DFT results

We ran DFT-r2SCAN on Y2RhPt (Amm2, orthorhombic) and found that its plasma frequency is 4.15 eV, its rms Fermi velocity is 5.19 ×10⁵ m/s, its resistivity times mean free path is 15.8 ×10⁻¹⁶ Ω m², its lowest plasma frequency is 3.49 eV, its highest plasma frequency is 4.57 eV and its resistivity times mean free path along best axis is 13.6 ×10⁻¹⁶ Ω m².

When Sc4Mo2C3S3 (C2/c, monoclinic) is calculated with DFT-r2SCAN, the band centre from the Fermi level (filled shells, S 3p) is -4.73 eV.